r²SCAN+D3(BJ) predicts that Ga<sub>5</sub>InSe<sub>5</sub>S (Cm) (at 1 gigapascals) has a lowest optical-branch frequency at the BZ center (negative for an imaginary mode) of 56.18 cm^-1.

OFR2 gives AuNaGeSe<sub>2</sub> (P2/c) a cell volume per atom of 24.4 A^3/atom.

MACE-MPA-0+D3(BJ) (machine-learned potential) predicts that Y2LuAlS6 (No. 146) has a polycrystalline shear modulus in the Voigt-Reuss-Hill approximation of 29.34 GPa, a Hill-averaged Young's modulus of 78.55 GPa, a second-order elastic constant C<sub>11</sub> of 127.6 GPa, a second-order elastic constant C<sub>12</sub> of 76.82 GPa, a second-order elastic constant C<sub>13</sub> of 58.74 GPa and a second-order elastic constant C<sub>33</sub> of 98.76 GPa.

WC predicts that HgCd<sub>2</sub>MgSeTe<sub>3</sub> (Cm) (remark: doubtful: it includes the strain energy of another functional's geometry) has an energy relative to the composition-weighted average of MgCd<sub>3</sub>SeTe<sub>3</sub> and MgHg<sub>3</sub>SeTe<sub>3</sub> in their Cm forms of -0.445 meV atom⁻¹.

HSE gives InCu<sub>2</sub>Sb<sub>2</sub> (P-3m1) (in the unit cell of Zn<sub>2</sub>InSb<sub>2</sub>) a calculated energy gap of 0.00 eV.

HSE predicts that FrRbAg2Te2 (P-3m1) (+1.12% shear strain between [11-20] and [1-100]) has a calculated energy gap of 1.17 eV.

HSE predicts that Au<sub>2</sub>Ni (I4/mmm) has a density of states within about 0.2 eV of the Fermi energy of 0.353 states/eV per atom and a ⟨v<sub>F</sub>⟩ of 7.650 10⁵ m/s.

r²SCAN+D3(BJ) predicts that Sr<sub>3</sub>SiO (Imma) has a direction-averaged hole mass m<sub>h</sub> (harmonic mean) of 0.129 mₑ.